Calculated properties

rhombohedral RbKBi(BO3)(CO3) (R-3m, no. 166) / r2SCAN+rVV10 / energy separation to the next conduction band at the CBM: 0.55 eV / smallest separation ΔE_min to the next band for near-edge hole states: 0.01 eV / smallest principal effective mass of holes: 1.56 m_e / depth of the highest opposite-spin valence state below the valence band maximum: 0.00 eV / energy separation to the next band at the valence band maximum: 0.05 eV
orthorhombic FeNiSn (Cmcm, no. 63) / r2SCAN / maximum on-site magnetic moment: 2.94 μ_B / magnetization: 0.00 T / magnitude of the spin polarization at the Fermi level: 0.00 % / energy of the lowest non-ferromagnetic order relative to the ferromagnetic state: -77 meV per magnetic atom
SrCu2SiSe4 (I-42m) / r2SCAN+rVV10 / bulk modulus B_0: 56 GPa
Cs2ZnO2 (Ibam) / r2SCAN+rVV10 / bulk modulus B_0: 35 GPa
monoclinic ScTe2 (C2/m, no. 12) / rev-vdW-DF2 / volume per atom: 31.4 Å³ per atom
orthorhombic iron orthovanadate(010) surface (Cmcm, no. 63) / r2SCAN / surface formation energy: 0.55 J/m^2
trigonal AuSnF9 (P-3, no. 147) / r2SCAN+rVV10 / formation energy from the elements: -1.70 eV atom⁻¹
monoclinic La6AsS5 (C2/m, no. 12) / PBEsol / bulk modulus B_0: 86 GPa
columbite-type ZrTi2O6 / r2SCAN / formation energy from the elements: -3.48 eV atom⁻¹
trigonal CaBe8C3N2 (P-3m1, no. 164) / r2SCAN / computed E_g: 0.95 eV
Cs2KB6O10Br (Cm) / r2SCAN / magnetization M: 0.00 Bohr magnetons per atom
monoclinic Sc4Mo12N21(13-3) surface (Cm, no. 8) / PBEsol / surface formation energy: 2.48 J/m^2
monoclinic Cs2SnTeSe2 (C2/m, no. 12) / r2SCAN / magnetization M: 0.00 Bohr magnetons per atom
orthorhombic YAlSi (Cmcm, no. 63) / r2SCAN / computed E_g: 0.00 eV
tetragonal Sr5TaSbN4 (P4/nmm, no. 129) / HSE06 / computed E_g: 1.97 eV
TlIn3P4 (I-42m) / r2SCAN+rVV10 / formation energy from the elements: -0.22 eV atom⁻¹
trigonal KY2Zr3N6 (P-3m1, no. 164) / r2SCAN+rVV10 / magnetization M: 0.00 Bohr magnetons per atom
orthorhombic Cs3WAsSe3(010) surface (Pnma, no. 62) / r2SCAN / surface formation energy: 0.16 J/m^2
trigonal Cd2I3 (P-3m1, no. 164) / r2SCAN+rVV10 / magnetization M: 0.00 Bohr magnetons per atom
CsGa3Zr3Te3 (Immm) / r2SCAN+rVV10 / formation energy from the elements: -0.85 eV atom⁻¹
cubic Mg6NiO8 (Fm-3m, no. 225) / r2SCAN+U / magnetization M: 0.00 Bohr magnetons per atom
orthorhombic Mg12SbTe10I (Pmm2, no. 25) / r2SCAN+rVV10 / volume per atom: 33.3 Å³ per atom
LiCdAlF6 (P-6c2) / HSE06 / computed E_g: 7.52 eV
rhombohedral NaTaB3 (R-3m, no. 166) / r2SCAN / shear elastic modulus: 57 GPa / modulus of elasticity: 144 GPa